Calculated properties

InGaZnO4 (P2/m), osmium incorporated on the gallium sublattice (Os_Ga), with its cations ordered, in its lowest form at each charge by HSE06 (remark: the supercell may bias an open shell's anisotropy; not checked against measurements) → change in formation energy at a hydrostatic volume change of -1.5% (charge +3, Fermi level at the valence band top) 255 meV, change in formation energy at a hydrostatic volume change of +1.5% (charge +3, Fermi level at the valence band top) -251 meV, change in formation energy at -2% biaxial strain in the (001) plane (charge +3, Fermi level at the valence band top) -96 meV, change in formation energy at +2% biaxial strain in the (001) plane (charge +3, Fermi level at the valence band top) 40 meV, change in formation energy at -1% strain under uniaxial stress along [100] (charge +3, Fermi level at the valence band top) 19 meV, change in formation energy at +1% strain under uniaxial stress along [100] (charge +3, Fermi level at the valence band top) -24 meV
khatyrkite (CuAl2), gallium incorporated on the aluminum sublattice (Ga_Al) by PBEsol (remark: not checked against measurements) → change in formation energy at a hydrostatic volume change of -1.5% 4 meV, change in formation energy at a hydrostatic volume change of +1.5% -4 meV, change in formation energy at -2% biaxial strain in the (001) plane 5 meV, change in formation energy at +2% biaxial strain in the (001) plane -4 meV, change in formation energy at -1% strain under uniaxial stress along [100] 1 meV, change in formation energy at +1% strain under uniaxial stress along [100] -1 meV
diamond cubic Si, substitutional tantalum impurity (Ta_Si), in its lowest form at each charge by HSE06 → change in formation energy at a hydrostatic volume change of -1.5% (charge -1, Fermi level at the valence band top) 90 meV, change in formation energy at a hydrostatic volume change of +1.5% (charge -1, Fermi level at the valence band top) -89 meV, change in formation energy at -2% biaxial strain in the (001) plane in the most favourable orientation (charge -1, Fermi level at the valence band top) 26 meV, change in formation energy at +2% biaxial strain in the (001) plane in the most favourable orientation (charge -1, Fermi level at the valence band top) -339 meV, change in formation energy at -1% strain under uniaxial stress along [110] in the most favourable orientation (charge -1, Fermi level at the valence band top) -43 meV, change in formation energy at +1% strain under uniaxial stress along [110] in the most favourable orientation (charge -1, Fermi level at the valence band top) -78 meV
sinoite (Si2N2O), oxygen divacancy (V_O–V_O), in its lowest form at each charge by HSE06 (remark: not checked against measurements) → change in formation energy at a hydrostatic volume change of -1.5% (charge 0) -238 meV, change in formation energy at a hydrostatic volume change of +1.5% (charge 0) 242 meV, change in formation energy at -2% biaxial strain in the (001) plane (charge 0) -884 meV, change in formation energy at +2% biaxial strain in the (001) plane (charge 0) 826 meV, change in formation energy at -1% strain under uniaxial stress along [100] (charge 0) -333 meV, change in formation energy at +1% strain under uniaxial stress along [100] (charge 0) 312 meV
α-Al2O3, aluminum monovacancy next to silicon incorporated on the aluminum sublattice (V_Al–Si_Al), in its lowest form at each charge by HSE06 (remark: the supercell may bias an open shell's anisotropy; not checked against measurements) → change in formation energy at a hydrostatic volume change of -1.5% (charge 0) -10 meV, change in formation energy at a hydrostatic volume change of +1.5% (charge 0) -5 meV, change in formation energy at -2% biaxial strain in the (001) plane (charge 0) -255 meV, change in formation energy at +2% biaxial strain in the (001) plane (charge 0) 90 meV, change in formation energy at -1% strain under uniaxial stress along [100] in the most favourable orientation (charge 0) -52 meV, change in formation energy at +1% strain under uniaxial stress along [100] in the most favourable orientation (charge 0) 6 meV
ε-CoSi, sulfur incorporated on the silicon sublattice (S_Si) by PBEsol (remark: not checked against measurements) → change in formation energy at a hydrostatic volume change of -1.5% 6 meV, change in formation energy at a hydrostatic volume change of +1.5% -8 meV, change in formation energy at -2% biaxial strain in the (001) plane -20 meV, change in formation energy at +2% biaxial strain in the (001) plane -45 meV, change in formation energy at -1% strain under uniaxial stress along [100] -2 meV, change in formation energy at +1% strain under uniaxial stress along [100] -6 meV
zinc-blende Si0.5Ge0.5 (F-43m), silver incorporated on the silicon sublattice (Ag_Si), an ordered alloy, in its lowest form at each charge by HSE06 (remark: the spin is unsure; not checked against measurements) → change in formation energy at a hydrostatic volume change of -1.5% (charge 0) 61 meV, change in formation energy at a hydrostatic volume change of +1.5% (charge 0) -61 meV, change in formation energy at -2% biaxial strain in the (001) plane in the most favourable orientation (charge 0) -155 meV, change in formation energy at +2% biaxial strain in the (001) plane in the most favourable orientation (charge 0) -276 meV, change in formation energy at -1% strain under uniaxial stress along [110] in the most favourable orientation (charge 0) 21 meV, change in formation energy at +1% strain under uniaxial stress along [110] in the most favourable orientation (charge 0) -82 meV
β-Si3N4 (P63/m), Si on N's site next to interstitial H, in its lowest form at each charge by HSE06 (remark: the pair may not be bound; not checked against measurements) → change in formation energy at a hydrostatic volume change of -1.5% (charge -2, Fermi level at the valence band top) 280 meV, change in formation energy at a hydrostatic volume change of +1.5% (charge -2, Fermi level at the valence band top) -298 meV, change in formation energy at -2% biaxial strain in the (001) plane (charge -2, Fermi level at the valence band top) 293 meV, change in formation energy at +2% biaxial strain in the (001) plane (charge -2, Fermi level at the valence band top) -429 meV, change in formation energy at -1% strain under uniaxial stress along [100] in the most favourable orientation (charge -2, Fermi level at the valence band top) -158 meV, change in formation energy at +1% strain under uniaxial stress along [100] in the most favourable orientation (charge -2, Fermi level at the valence band top) -219 meV
L12 Al3Sc (Pm-3m), iridium incorporated on the scandium sublattice (Ir_Sc) by PBEsol (remark: not checked against measurements) → change in formation energy at a hydrostatic volume change of -1.5% -23 meV, change in formation energy at a hydrostatic volume change of +1.5% 18 meV, change in formation energy at -2% biaxial strain in the (001) plane in the most favourable orientation -184 meV, change in formation energy at +2% biaxial strain in the (001) plane in the most favourable orientation -66 meV, change in formation energy at -1% strain under uniaxial stress along [100] in the most favourable orientation -37 meV, change in formation energy at +1% strain under uniaxial stress along [100] in the most favourable orientation -46 meV
4H-SiC (P63mc), interstitial H next to interstitial H, in its lowest form at each charge by HSE06 (remark: not checked against measurements) → change in formation energy at a hydrostatic volume change of -1.5% (charge 0) 97 meV, change in formation energy at a hydrostatic volume change of +1.5% (charge 0) -94 meV, change in formation energy at -2% biaxial strain in the (001) plane (charge 0) 263 meV, change in formation energy at +2% biaxial strain in the (001) plane (charge 0) -256 meV, change in formation energy at -1% strain under uniaxial stress along [100] in the most favourable orientation (charge 0) 50 meV, change in formation energy at +1% strain under uniaxial stress along [100] in the most favourable orientation (charge 0) -51 meV
fcc Pt, substitutional palladium impurity (Pd_Pt) by PBEsol (remark: this method missed its lab check) → change in formation energy at a hydrostatic volume change of -1.5% -18 meV, change in formation energy at a hydrostatic volume change of +1.5% 16 meV, change in formation energy at -2% biaxial strain in the (111) plane -20 meV, change in formation energy at +2% biaxial strain in the (111) plane 16 meV, change in formation energy at -1% strain under uniaxial stress along [100] -2 meV, change in formation energy at +1% strain under uniaxial stress along [100] 2 meV
C54 TiSi2, titanium monovacancy (V_Ti) by PBEsol (remark: not checked against measurements) → change in formation energy at a hydrostatic volume change of -1.5% -53 meV, change in formation energy at a hydrostatic volume change of +1.5% 45 meV, change in formation energy at -2% biaxial strain in the (001) plane -188 meV, change in formation energy at +2% biaxial strain in the (001) plane 99 meV, change in formation energy at -1% strain under uniaxial stress along [100] -55 meV, change in formation energy at +1% strain under uniaxial stress along [100] 43 meV
α-GaN, fluorine interstitial next to silicon incorporated on the gallium sublattice (F_i–Si_Ga), in its lowest form at each charge by HSE06 (remark: not checked against measurements) → change in formation energy at a hydrostatic volume change of -1.5% (charge 0) 40 meV, change in formation energy at a hydrostatic volume change of +1.5% (charge 0) -38 meV, change in formation energy at -2% biaxial strain in the (001) plane (charge 0) 81 meV, change in formation energy at +2% biaxial strain in the (001) plane (charge 0) -74 meV, change in formation energy at -1% strain under uniaxial stress along [100] in the most favourable orientation (charge 0) 11 meV, change in formation energy at +1% strain under uniaxial stress along [100] in the most favourable orientation (charge 0) -18 meV
m-ZrO2, indium incorporated on the zirconium sublattice (In_Zr), in its lowest form at each charge by HSE06 (remark: not checked against measurements) → change in formation energy at a hydrostatic volume change of -1.5% (charge -1, Fermi level at the valence band top) 61 meV, change in formation energy at a hydrostatic volume change of +1.5% (charge -1, Fermi level at the valence band top) -49 meV, change in formation energy at -2% biaxial strain in the (001) plane (charge -1, Fermi level at the valence band top) 171 meV, change in formation energy at +2% biaxial strain in the (001) plane (charge -1, Fermi level at the valence band top) -128 meV, change in formation energy at -1% strain under uniaxial stress along [100] (charge -1, Fermi level at the valence band top) 47 meV, change in formation energy at +1% strain under uniaxial stress along [100] (charge -1, Fermi level at the valence band top) -47 meV
wurtzite AlN (P63mc), carbon incorporated on the nitrogen sublattice (C_N), in its lowest form at each charge by HSE06 (remark: not checked against measurements) → change in formation energy at a hydrostatic volume change of -1.5% (charge 0) 77 meV, change in formation energy at a hydrostatic volume change of +1.5% (charge 0) -76 meV, change in formation energy at -2% biaxial strain in the (001) plane (charge 0) 171 meV, change in formation energy at +2% biaxial strain in the (001) plane (charge 0) -270 meV, change in formation energy at -1% strain under uniaxial stress along [100] in the most favourable orientation (charge 0) 38 meV, change in formation energy at +1% strain under uniaxial stress along [100] in the most favourable orientation (charge 0) -52 meV
c-BN, cobalt incorporated on the boron sublattice (Co_B), in its lowest form at each charge by HSE06 (remark: the spin is unsure; not checked against measurements) → change in formation energy at a hydrostatic volume change of -1.5% (charge 0) 323 meV, change in formation energy at a hydrostatic volume change of +1.5% (charge 0) -315 meV, change in formation energy at -2% biaxial strain in the (001) plane in the most favourable orientation (charge 0) 571 meV, change in formation energy at +2% biaxial strain in the (001) plane in the most favourable orientation (charge 0) -836 meV, change in formation energy at -1% strain under uniaxial stress along [110] in the most favourable orientation (charge 0) 111 meV, change in formation energy at +1% strain under uniaxial stress along [110] in the most favourable orientation (charge 0) -215 meV
monoclinic HfO2 (P21/c), F on O's site next to Sn on Hf's site, in its lowest form at each charge by HSE06 (remark: not checked against measurements) → change in formation energy at a hydrostatic volume change of -1.5% (charge -1, Fermi level at the valence band top) 273 meV, change in formation energy at a hydrostatic volume change of +1.5% (charge -1, Fermi level at the valence band top) -265 meV, change in formation energy at -2% biaxial strain in the (001) plane (charge -1, Fermi level at the valence band top) 389 meV, change in formation energy at +2% biaxial strain in the (001) plane (charge -1, Fermi level at the valence band top) -455 meV, change in formation energy at -1% strain under uniaxial stress along [100] (charge -1, Fermi level at the valence band top) 116 meV, change in formation energy at +1% strain under uniaxial stress along [100] (charge -1, Fermi level at the valence band top) -124 meV
bixbyite In2O3, oxygen self-interstitial next to an oxygen self-interstitial (O_i–O_i), in its lowest form at each charge by HSE06 (remark: the supercell may bias an open shell's anisotropy; not checked against measurements) → change in formation energy at a hydrostatic volume change of -1.5% (charge +1, Fermi level at the valence band top) 295 meV, change in formation energy at a hydrostatic volume change of +1.5% (charge +1, Fermi level at the valence band top) -286 meV, change in formation energy at -2% biaxial strain in the (001) plane in the most favourable orientation (charge +1, Fermi level at the valence band top) 410 meV, change in formation energy at +2% biaxial strain in the (001) plane in the most favourable orientation (charge +1, Fermi level at the valence band top) -406 meV, change in formation energy at -1% strain under uniaxial stress along [110] in the most favourable orientation (charge +1, Fermi level at the valence band top) 19 meV, change in formation energy at +1% strain under uniaxial stress along [110] in the most favourable orientation (charge +1, Fermi level at the valence band top) -128 meV
α-quartz GeO2 (P3121), hydrogen interstitial (H_i), in its lowest form at each charge by HSE06 (remark: not checked against measurements) → change in formation energy at a hydrostatic volume change of -1.5% (charge +1, Fermi level at the valence band top) -4 meV, change in formation energy at a hydrostatic volume change of +1.5% (charge +1, Fermi level at the valence band top) 4 meV, change in formation energy at -2% biaxial strain in the (001) plane (charge +1, Fermi level at the valence band top) -16 meV, change in formation energy at +2% biaxial strain in the (001) plane (charge +1, Fermi level at the valence band top) 29 meV, change in formation energy at -1% strain under uniaxial stress along [100] in the most favourable orientation (charge +1, Fermi level at the valence band top) -18 meV, change in formation energy at +1% strain under uniaxial stress along [100] in the most favourable orientation (charge +1, Fermi level at the valence band top) -9 meV
body-centered cubic Mo, substitutional copper impurity (Cu_Mo) by PBEsol (remark: this method missed its lab check) → change in formation energy at a hydrostatic volume change of -1.5% -84 meV, change in formation energy at a hydrostatic volume change of +1.5% 76 meV, change in formation energy at -2% biaxial strain in the (110) plane -139 meV, change in formation energy at +2% biaxial strain in the (110) plane 92 meV, change in formation energy at -1% strain under uniaxial stress along [100] -33 meV, change in formation energy at +1% strain under uniaxial stress along [100] 18 meV
C (Fd-3m), germanium–vacancy pair (V_C–Ge_C), in its lowest form at each charge by HSE06 → change in formation energy at a hydrostatic volume change of -1.5% (charge 0) 230 meV, change in formation energy at a hydrostatic volume change of +1.5% (charge 0) -230 meV, change in formation energy at -2% biaxial strain in the (001) plane in the most favourable orientation (charge 0) 506 meV, change in formation energy at +2% biaxial strain in the (001) plane in the most favourable orientation (charge 0) -569 meV, change in formation energy at -1% strain under uniaxial stress along [110] in the most favourable orientation (charge 0) -16 meV, change in formation energy at +1% strain under uniaxial stress along [110] in the most favourable orientation (charge 0) -282 meV
diamond-cubic Ge (Fd-3m), interstitial H next to interstitial H, in its lowest form at each charge by HSE06 → change in formation energy at a hydrostatic volume change of -1.5% (charge 0) 42 meV, change in formation energy at a hydrostatic volume change of +1.5% (charge 0) -41 meV, change in formation energy at -2% biaxial strain in the (001) plane in the most favourable orientation (charge 0) 76 meV, change in formation energy at +2% biaxial strain in the (001) plane in the most favourable orientation (charge 0) -71 meV, change in formation energy at -1% strain under uniaxial stress along [110] in the most favourable orientation (charge 0) 17 meV, change in formation energy at +1% strain under uniaxial stress along [110] in the most favourable orientation (charge 0) -19 meV
rock-salt TaC, fluorine incorporated on the carbon sublattice (F_C) by PBEsol (remark: not checked against measurements) → change in formation energy at a hydrostatic volume change of -1.5% 155 meV, change in formation energy at a hydrostatic volume change of +1.5% -160 meV, change in formation energy at -2% biaxial strain in the (001) plane 314 meV, change in formation energy at +2% biaxial strain in the (001) plane -381 meV, change in formation energy at -1% strain under uniaxial stress along [100] 73 meV, change in formation energy at +1% strain under uniaxial stress along [100] -80 meV
α-quartz SiO2 (P3221), Pd on Si's site, in its lowest form at each charge by HSE06 (remark: the supercell may bias an open shell's anisotropy; not checked against measurements) → change in formation energy at a hydrostatic volume change of -1.5% (charge -1, Fermi level at the valence band top) 62 meV, change in formation energy at a hydrostatic volume change of +1.5% (charge -1, Fermi level at the valence band top) -66 meV, change in formation energy at -2% biaxial strain in the (001) plane (charge -1, Fermi level at the valence band top) 157 meV, change in formation energy at +2% biaxial strain in the (001) plane (charge -1, Fermi level at the valence band top) -124 meV, change in formation energy at -1% strain under uniaxial stress along [100] in the most favourable orientation (charge -1, Fermi level at the valence band top) 17 meV, change in formation energy at +1% strain under uniaxial stress along [100] in the most favourable orientation (charge -1, Fermi level at the valence band top) -63 meV